Within PBEsol + defect scattering theory, HfSi in Pnma (remark: not checked against measurements; only the initial slope, as a whole at.% may add far less; spin-orbit coupling would change it) is found to have an off-stoichiometry residual resistivity coefficient per at.% Hf excess, for Hf-rich material with V_Si vacancies at low defect concentration of 182 μΩ cm. Hf2Si in I4/mcm was studied in PBEsol + defect scattering theory (remark: not checked against measurements; this defect holds the excess only below a site fraction of about 1e-06 at 400 °C), where its off-stoichiometry residual resistivity coefficient per at.% Hf excess, for Hf-rich material with V_Si vacancies at low defect concentration equals 28.7 μΩ cm.